When an F atom (bonded to C; F-C 1.43 Å; one of 2 alike) of intact adsorbed hexafluorobutadiene on clean monoclinic HfO2(001) slab (coverage 0.95 per nm²) is calculated with HSE06 ΔSCF on r2SCAN+rVV10 geometries (remark: its lab check passed, but had no case like this; the surface is metastable, as it has a lower form; at best metastable, as a reacted form is lower; a bond of the surface opens), the core-level F 1s binding energy (from the vacuum level of the adsorbate-free surface, calibrated to one measured line) is 691.37 eV.
We ran PBEsol on HSE06 geometries on a Ga-on-As antisite defect adjacent to an As-on-Ga antisite defect (GaAs–AsGa) in zinc blende gallium arsenide (charge -1, spin 1/2, about C3v symmetry, nucleus: As with 1 Ga at 2.49 Å and 3 As at 2.52 to 2.53 Å, part of the defect, 2.52 Å from the atom with the most spin) (remark: this charge is never the stable one; the isotropic part lacks core polarization; in a test radical the isotropic part was over 25% off the all-electron value) and found that its isotropic ⁷⁵As hyperfine coupling a is 1544 MHz and its axial ⁷⁵As hyperfine coupling b (A∥ = a + 2b) is 34.4 MHz.
When water-induced Ge–Si bond scission in aqueous GeF3-SiH3 (a molecular model of SiGe) (3 further explicit waters, in pure water, associative path) is calculated with r2SCAN-D4/SMD//B3LYP-D4 (remark: this method missed its lab check), the Gibbs energy of the first transition state relative to the separated reactants (Ge-O forms and 2 H transfers, 25 °C) is 49.6 kJ/mol, the Gibbs energy of the intermediate relative to the separated reactants (adduct, 25 °C) is 0.4 kJ/mol, the Gibbs energy of the second transition state relative to the separated reactants (Ge-Si breaks and H transfer, 25 °C) is 156.6 kJ/mol and the Gibbs energy of the product complex relative to the separated reactants (25 °C) is -16.1 kJ/mol.
When the sublimation 1/4 Cu4(C6H6F9O3P)4(O2CCF3)4(s) → CuC8F12H6O5P(g) (C6H6F9O3P has SMILES FC(F)(F)COP(OCC(F)(F)F)OCC(F)(F)F) (molecular crystal, space group C2/c, 2 formula units per primitive cell, an ordered model of a disordered crystal) is calculated with r2SCAN-D4//rev-vdW-DF2 (remark: the same calculation in rev-vdW-DF2 missed its lab check on differences between like compounds), the static sublimation energy (no vibrations) is 171.5 kJ/mol and the sublimation enthalpy at 298 K (estimated as the static energy minus 2RT) is 166.6 kJ/mol.
When an Ag-on-Si substitution (AgSi) in β-silicon nitride (charge -1, spin 1, about Cs symmetry, nucleus: N with 3 Si at 1.72 to 1.74 Å, 4.62 Å from the atom with the most spin) is calculated with HSE, the isotropic ¹⁴N hyperfine coupling a is 3.83 MHz, the axial ¹⁴N hyperfine coupling b (A∥ = a + 2b) is 1.35 MHz, the quadrupole coupling eQVzz/h of ¹⁴N is -2.09 MHz, the field-gradient asymmetry η is 0.15, the net spin on the atom (in its Voronoi cell) is 0.047 electrons and the net s spin on the atom (in its PAW sphere) is 0.003 electrons.
We ran r²SCAN on an added bromine atom in amorphous W2N (mean over cells) (remark: not checked against measurements; the glass itself settled at a site, which makes this unsure; a most stable site has a host atom moved to another place, and a lower one may have been missed; a site's energy may be too low, if the glass itself settled; a learned potential made the glass) and found that its zero-point correction to the solution energy at the most stable site (from Br2 gas) is 0.02 eV.
When layered hexagonal (held flat) AlN with Zn on 16.7% of the cation sites and Ti on 16.7% of the cation sites (clamped to the wurtzite phase's (0001) plane at 0% biaxial strain, one quasi-random Al32Zn8Ti8N48 cell) is calculated with r2SCAN+rVV10, the effective coordination number of Al is 3.5, the mean bond length of Al is 1.831 Å, the effective coordination number of Zn is 3.5, the mean bond length of Zn is 1.927 Å, the effective coordination number of Ti is 3.8 and the mean bond length of Ti is 1.894 Å.
We ran r2SCAN+rVV10 on magnesium- and antimony-doped TiO2 anatase (1 Mg and 2 Sb in place of titanium in 16 formula units) (lowest arrangement found, stress-free, space group C2) (remark: not checked against measurements) and found that its mean bond length of Sb is 1.964 Å, its effective coordination number of Sb is 6, its mean bond length of Ti is 1.946 Å, its effective coordination number of Ti is 5.9, its mean bond length of Mg is 2.047 Å and its effective coordination number of Mg is 5.9.